First-principles data

r2SCAN+D3(BJ) predicts that a Bi substitutional on As (Bi_As) (site 1 of 2) in Y8SiAs4S3 in R-3m (1 of 8 replaced) has a substitution energy E_sub of 1.9 eV.
DFT-PBEsol predicts that CsRbPdSe2 in Imm2 has an atomic volume of 30 Å^3/atom.
DFT-PBEsol predicts that a (110) surface slab of FeSi (approx. thickness 14 Å, Ru instead of the outermost Fe) has a work function φ of 5.0 eV.
SOGGA gives Ta4AlGe in I422 (remark: doubtful: it includes the strain energy of another functional's geometry) an enthalpy of formation of -0.3 eV per atom.
N12-SX predicts that YInSe3 in P3m1 has an electron band mass of 0.19 mₑ.
DFT-r2SCAN gives Ti substituting for Sc (4-fold site) in Sc2CrC2 in C2/m (1 in 12) a unit-cell parameter a of 10.17 Å, a unit-cell parameter b of 4.672 Å, a lattice constant c of 6.197 Å, an average nearest-neighbor distance at the 4-coordinate dopant site of 2.181 Å and a change in cell volume per atom of -1.627 %.
DFT-PBEsol gives KTaO3 in C2/c a calculated max. energy gap near EF of 3.408 eV and a calculated E_gap (HOMO-LUMO) of 3.408 eV. As measured, KTaO3 (perovskite, Pm-3m) has a band gap of 3.6 eV.
DFT-PBEsol gives MgScPtAu in F-43m a mean density of states in a window of roughly ±0.4 eV centred on EF of 0.494 states/eV per atom.
DFT-r2SCAN gives the (10-10) surface of Mg3Y3IrPt2 in P-62m (12.6 Å film) a work function φ of 3.1 eV.
rev-vdW-DF2 gives a (010)-oriented PbCdSn2Te4 surface in C2/m (4.4 Å thick) an electron affinity of 3.8 eV.
DFT-r2SCAN predicts that W substituting for Nb (next to 2 Au and 12 Nb) in Nb3Au2 in I4/mmm (3.7% W) has a unit-cell parameter a of 3.396 Å, a lattice constant c of 15.29 Å, an average nearest-neighbor distance at the 14-coordinate dopant site of 3.018 Å and a change in cell volume per atom of -0.319 %.
DFT-PBEsol gives Te substituting for I in AgCu2I4 in I-4 (1 in 20) a substitution energy E_sub of 1.1 eV.
DFT-r2SCAN predicts that a Zr substitutional on Ti (Zr_Ti) in Ti3IrPdIn3 in P-6 (1 of 9 replaced) has a unit-cell parameter a of 7.308 Å, a lattice constant c of 3.176 Å, an average nearest-neighbor distance at the 12-coordinate dopant site of 3.009 Å and a change in cell volume per atom of 2.153 %.
HISS+SOC predicts that a (110) surface slab of Ca2Sn2AsP (approx. thickness 12 Å, Sr instead of the outermost Ca) has a mean density of states in a window of roughly ±0.2 eV centred on EF of 0.227 states/eV per atom.
DFT-r2SCAN predicts that BaAl4O7 in Pmn2_1 has a median optical transition energy of 12.06 eV.
MACE-MPA-0 (machine-learned potential) gives Ir3RhCo4Al8 in P4/mmm a Debye temperature ΘD from the average sound velocity of 489.9 K.